DFT results

formula & symmetry & case & functional & remark & result \\
\hline
BaSrLa$_{8}$Mg$_{2}$ & I4/mmm & - & r²SCAN+SOC & doubtful: it includes the strain energy of another functional's geometry & formation enthalpy 0.02 eV per atom \\
Rh3Pt & Pm-3m & neutral Rh vacancy, 32-atom cell, Pt-rich & MACE-MPA-0 (machine-learned potential) & - & defect formation enthalpy ΔH$_{f}$ 1.37 eV \\
HfTi$_{5}$N$_{4}$O$_{6}$ & Cm & vanadium-for-Ti substitution (site 2 of 5), 1 in every 15 substituted & DFT-HSE06 & - & computed max. energy gap near E$_{F}$ 2.506 eV; computed energy separation between the highest filled and lowest empty states 2.506 eV; M$_{tot}$ per cell 1 μB; largest on-site spin moment 0.783 μB \\
SrCuAuSn$_{2}$ & P1 & - & SevenNet-0 (machine-learned potential) & - & average volume per atom 24.5 Å³ per atom \\
In$_{6}$P$_{2}$As$_{3}$Sb & P1 & neutral missing In atom (site 6 of 6), pure-element reservoirs, 24-atom supercell & BEEF-vdW & doubtful: it includes the strain energy of another functional's geometry & defect formation enthalpy ΔH$_{f}$ 2.54 eV \\
Ca$_{2}$Pd$_{4}$InSn & P$\bar{3}$m1 & (10$\bar{1}$0) surface plane, slab thickness = 3.9 Å & AM05 & - & E$_{vac}$ − E$_{F}$ 2.90 eV \\
TaRh$_{3}$ & P6$_{3}$/mmc & (0001) surface plane, slab thickness = 11.0 Å & optB88-vdW & - & average DOS within approximately ±0.2 eV of the Fermi level 1.124 states/eV per atom \\
Ba3SrCa2 & P4/mmm & (110) surface, 13.2 Å film & vdW-DF3-opt2 & doubtful: it includes the strain energy of another functional's geometry & surface energy per unit area 0.41 J/m^2 \\
TiCrAlC & P$\bar{6}$m2 & (11$\bar{2}$0) surface plane, slab thickness = 4.4 Å & DFT-PBEsol & - & computed energy band gap 0.00 eV \\
ScAg$_{3}$Zn$_{2}$ & P6$_{3}$/mmc & Zr-for-Sc substitution, 1 in every 6 substituted & DFT-HSE06 & - & average DOS within approximately ±0.4 eV of the Fermi level 0.434 states/eV per atom \\
Zr$_{5}$GaSn$_{2}$ & I4/mcm & - & DFT-PBEsol & - & average volume per atom 20.9 Å³ per atom \\
In$_{5}$Ga$_{3}$Te$_{3}$Se$_{5}$ & P1 & - & DFT (LDA) & - & computed energy separation between the highest filled and lowest empty states 0.127 eV \\
MgTiIrGa & F$\bar{4}$3m & (110) surface plane, slab thickness = 15.3 Å & r²SCAN+D3(BJ)+SOC & - & E$_{vac}$ − E$_{F}$ 4.01 eV \\
L12 NbRu$_{3}$ & Pm$\bar{3}$m & Ni-for-Ru substitution, 1 in every 24 substituted & DFT-r2SCAN & - & length of lattice vector a 3.863 angstrom; mean distance between the dopant and its 12 nearest neighbours 2.714 angstrom; relative variation of the volume per atom -0.640 % \\
Hf$_{2}$SnS$_{6}$ & - & neutral missing S atom in a sheet, cell size N$_{atoms}$ = 36 & HISS & doubtful & ionization potential (IP) 7.00 eV \\
W$_{2}$MoS$_{4}$Te$_{2}$ & Cm & freestanding sheet, 2-layer stack & SG4 & doubtful & electron effective mass m* 0.64 m0 \\
ScHfN2 & P4/mmm & Zr substituting for Hf, 1 in 8 & DFT-PBEsol & - & substitutional energy -0.01 eV \\
PtNi$_{3}$GeSi$_{3}$ & R3 & - & SG4 & doubtful: the average over energy may be far from the value at the Fermi level itself, and can even change the other way & average DOS within approximately ±0.4 eV of the Fermi level 0.404 states/eV per atom \\
TiIr2 & Cmmm & - & PET-MAD-S 1.6 (machine-learned potential) & - & lowest zone-center optical phonon frequency (negative if imaginary) 87.30 cm-1 \\
MgAg$_{3}$Zn$_{3}$ & P6$_{3}$/m & (0001) surface plane, slab thickness = 9.0 Å & DFT-PBEsol & - & surface energy per unit area 1.00 J/m^2 \\
delafossite CuGaO$_{2}$ & R$\bar{3}$m & (10$\bar{1}$0) surface plane, slab thickness = 6.0 Å & r²SCAN+D4 & - & E$_{vac}$ − E$_{F}$ 5.99 eV \\
MnNiGe & Pnma & (001) surface plane, slab thickness = 7.0 Å & DFT-r2SCAN & - & average DOS within approximately ±0.2 eV of the Fermi level 0.652 states/eV per atom; spin polarization around the Fermi energy -29.01 %; largest on-site spin moment 4.091 μB \\
tetragonal ZrO$_{2}$ & - & Re-for-Zr substitution, 1 in every 16 substituted & r²SCAN+D3(BJ) & - & substitutional energy 8.50 eV \\
BaGaAl & P4/nmm & In-for-Ga substitution, 1 in every 8 substituted & DFT-r2SCAN & doubtful: the k-mesh, or the interpolation on it, may be too coarse & length of lattice vector a 4.518 angstrom; lattice parameter c 8.351 angstrom \\
Co$_{2}$GaGe$_{2}$ & P$\bar{3}$m1 & (0001) surface plane, slab thickness = 18.9 Å & rMS-RPBEl & - & E$_{vac}$ − E$_{F}$ 4.61 eV \\
NaLiTe & P$\bar{6}$2m & - & DFT (LDA) & - & computed max. energy gap near E$_{F}$ 2.069 eV; computed energy separation between the highest filled and lowest empty states 2.069 eV \\
WIr3 & Pm-3m & - & DFT-HSE06 & doubtful: it includes the strain energy of another functional's geometry & formation enthalpy -0.34 eV per atom \\
Co5Ni & P-62m & - & PET-OMat-S (machine-learned potential) & - & isotropic shear modulus μ (Hill approximation) 95.16 GPa; VRH Young's modulus 236.6 GPa; elastic stiffness coefficient c$_{11}$ 288.8 GPa; elastic stiffness coefficient c$_{12}$ 100.6 GPa; elastic stiffness coefficient c$_{13}$ 67.56 GPa; elastic stiffness coefficient c$_{33}$ 332.6 GPa \\
Zr$_{5}$RuCo$_{4}$ & P4/mmm & (110) surface plane, slab thickness = 4.5 Å & DFT-r2SCAN & - & net magnetization 0.03 μ_B/atom \\
CuHg$_{2}$BS$_{4}$ & I$\bar{4}$ & (100) surface plane, slab thickness = 10.9 Å & DFT-HSE06 & - & electron affinity (EA) 4.91 eV \\
orthorhombic perovskite LaMnO$_{3}$ & - & neutral missing La atom, cell size N$_{atoms}$ = 40 & DFT-r2SCAN & - & M$_{tot}$ per cell 29 μB; largest on-site spin moment 3.286 μB \\
Co$_{3}$Ni & R$\bar{3}$m & (11$\bar{2}$0) surface plane, slab thickness = 6.1 Å & DFT-PBEsol & - & E$_{vac}$ − E$_{F}$ 4.60 eV \\